- H2O/Ru(0001) with 2.5 acac nm⁻² preadsorbed, 1.59 nm² cell, acac: acetylacetonate: rev-vdW-DF2 (remark: this method missed its lab check on clean surfaces; the clean surface's cell may differ in width) ΔΔE_ads vs. clean surface (positive = weaker binding) -0.70 eV
- SiH(CH3)3* on Br-precovered Mo(110), 5.3 Br nm⁻², periodic surface cell of 1.12 square nanometres: RPBE//rev-vdW-DF2 (remark: the same calculation in rev-vdW-DF2 missed its lab check on clean surfaces; the layer rearranges into a higher form than its reference, and a lower one may exist; an adsorbed state may be short-lived; it may split as it lands; it binds differently on the clean surface) ΔΔE_ads vs. clean surface (positive = weaker binding) 0.31 eV
- SiH3CH3 on NiSi(111) (Ni/Si termination) precovered by N,N′-diisopropylacetamidinate at 1.3 per nm², 1.54 nm² cell, iPr-amd: N,N'-diisopropylacetamidinate: rev-vdW-DF2 (remark: this method missed its lab check on clean surfaces; an adsorbed state may be short-lived; the clean surface's cell may differ in width) ΔΔE_ads vs. clean surface (positive = weaker binding) -0.06 eV
- atomic H adsorbed on Al-terminated θ-CuAl2(001) precovered with 2.2 Me-amd per nm², 1.83 nm² cell, Me-amd: N,N'-dimethylacetamidinate: r2SCAN+rVV10//rev-vdW-DF2 (remark: the same calculation in rev-vdW-DF2 missed its lab check on clean surfaces; the layer has a lower arrangement that the search missed; the clean surface's cell may differ in width) ΔΔE_ads vs. clean surface (positive = weaker binding) -0.19 eV
- Co(CH2CHCH2)(CO)3 on Si-terminated CoSi2(111) with 6.1 Co atoms per nm² preadsorbed, periodic surface cell of 1.49 square nanometres: optB88-vdW//rev-vdW-DF2 (remark: the same calculation in rev-vdW-DF2 missed its lab check on clean surfaces; a bond is so stretched that an adsorbate may be little more than its pieces; it binds differently on the clean surface) ΔΔE_ads vs. clean surface (positive = weaker binding) -2.08 eV
- SiHCl3 on Si-terminated NbSi2(10-12) with 6.5 Br atoms per nm² preadsorbed, periodic surface cell of 1.53 square nanometres: r2SCAN+rVV10//rev-vdW-DF2 (remark: the same calculation in rev-vdW-DF2 missed its lab check on clean surfaces; the surface itself rearranges; an adsorbed state may be short-lived) ΔΔE_ads vs. clean surface (positive = weaker binding) 0.03 eV
- AlI3 on Al/Ni-terminated NiAl(110) with preadsorbed acac (2.4 nm⁻²), 1.64 nm² cell, acac: acetylacetonate: RPBE//rev-vdW-DF2 (remark: the same calculation in rev-vdW-DF2 missed its lab check on clean surfaces; it may split as it lands; the clean surface's cell may differ in width) ΔΔE_ads vs. clean surface (positive = weaker binding) 1.49 eV
- HCl* on Si-precovered Ni-terminated δ-Ni2Si(100) (cell axes ordered b < a < c, 15.3 Si per nm²), periodic surface cell of 1.05 square nanometres: r2SCAN+rVV10//rev-vdW-DF2 (remark: the same calculation in rev-vdW-DF2 missed its lab check on clean surfaces; an adsorbed state may be short-lived; it binds differently on the clean surface) ΔΔE_ads vs. clean surface (positive = weaker binding) 0.24 eV